First-principles data

DFT-HSE06 predicts that rhombohedral Cd3MnTe4 (R3m) has a net magnetic moment μ of 0.6 μB per atom.
SevenNet-l3i5 (machine-learned potential) predicts that hexagonal Y2InC (P6_3/mmc) has an elastic stiffness coefficient c44 of 38.02 GPa, a Poisson's ratio (Voigt–Reuss–Hill average) of 0.282, a speed of sound (longitudinal, polycrystalline) of 4.800 km s⁻¹, an aggregate shear-wave velocity VS of 2.644 km s⁻¹ and a Debye temperature from elastic constants of 310.5 K.
LDA (VWN) gives CuZrF6 (P-1) a net magnetic moment μ of 0.0 μB per atom.
DFT-r2SCAN predicts that triclinic BaSc2S4O12 (P-1) has a mh* (harmonic average over directions) of 1.759 m₀.
DFT-HSE06 gives monoclinic Pb5HgSe6 (C2/m) (+1.5% (001) biaxial strain, out-of-plane dimension fixed) a computed Eg of 0.8 eV.
DFT-HSE06 predicts that tetragonal SnMoO4 (I4_1md) (remark: doubtful) has a computed Eg of 0.5 eV.
mTASK gives chalcopyrite cadmium silicon diphosphide a mh* (harmonic average over directions) of 0.351 m₀. Experimentally, it has a hole mass of 0.7 m_e (chalcopyrite).
DFT-r2SCAN gives orthorhombic CsScTe2 (Ama2) a ΔEf of -1.4 eV atom⁻¹.
HSE06+D3 predicts that monoclinic C2MgN2Se2 (P2_1/c) (P = 1.5 GPa) has a computed Eg of 3.9 eV.
DD-r2SCANH predicts that rhombohedral CdSiCl6 (R-3) has a computed min. direct gap of 4.845 eV.
DFT-HSE06 gives orthorhombic Sn2GeTe3 (Immm) a computed min. direct gap of 0.292 eV.
sX-LDA predicts that Zr3Se2 (I4/mmm) has an electronic density of states near the Fermi level (within about 0.2 eV) of 0.298 states/eV per atom.
DFT-PBEsol predicts that cubic Cr7Sn (Pm-3) (in the Cr7Ge lattice) has an electronic density of states near the Fermi level (within about 0.2 eV) of 0.813 states/eV per atom.
r2SCAN+rVV10 gives orthorhombic SnSi4C3Ge2 (Imm2) a ΔEf of 0.2 eV atom⁻¹.
DFT-PBEsol gives tetragonal Ga2S2Te (I4_1md) (-3% (110) biaxial strain, out-of-plane dimension fixed) an average electron effective mass of 0.33 m₀.
DFT-PBEsol predicts that monoclinic MnCuSi (Cm) (remark: doubtful) has a volume per atom of 11 A^3/atom.
DFT-PBEsol gives tetragonal Sc4PSe3 (I4/mmm) (in the Sc4AsSe3 lattice) a bulk modulus K of 84 GPa.
DFT-HSE06 gives trigonal Pd2AuAgSn4 (P-3m1) (uniaxial strain ε = +1% along [0001]) an electronic density of states near the Fermi level (within about 0.2 eV) of 0.292 states/eV per atom.
SCAN+rVV10 gives trigonal Mo2TiSe6 (P-31m) an electronic density of states near the Fermi level (within about 0.2 eV) of 0.412 states/eV per atom.
DFT-HSE06 gives tetragonal SnPb4S2Te3 (I4mm) (+1.6% (001) biaxial strain, out-of-plane dimension fixed) an average distance from each atom to its closest neighbor of 2.948 angstrom, a min. Te–1NN distance of 3.080 angstrom and a distance from tellurium to the furthest atom in its first coordination sphere of 3.642 angstrom.
BEEF-vdW predicts that monoclinic C5H5I3GaN (P2_1/c) (remark: doubtful) has an average electron effective mass of 6.87 m₀.
DFT-PBEsol predicts that tetragonal ZnB2GeN4 (I-42m) has an elastic stiffness coefficient c33 of 506.7 GPa, an elastic stiffness coefficient c44 of 217.2 GPa, a Poisson's ratio (Voigt–Reuss–Hill average) of 0.226, a speed of sound (longitudinal, polycrystalline) of 9.665 km s⁻¹, an aggregate shear-wave velocity VS of 5.750 km s⁻¹ and a Debye temperature from elastic constants of 936.6 K.
rVV10 predicts that trigonal NbSn3SSe7 (P3m1) has an electronic density of states near the Fermi level (within about 0.4 eV) of 0.278 states/eV per atom, an isotropic shear modulus μ (Hill approximation) of 19.58 GPa, a Young's modulus E in the Hill approximation of 49.82 GPa, an elastic stiffness coefficient c11 of 102.5 GPa, an elastic stiffness coefficient c12 of 29.89 GPa and an elastic stiffness coefficient c13 of 17.03 GPa.
MACE-MPA-0 (machine-learned potential) predicts that Sc3CoAu2 (P4/mmm) has a bulk modulus K of 93 GPa.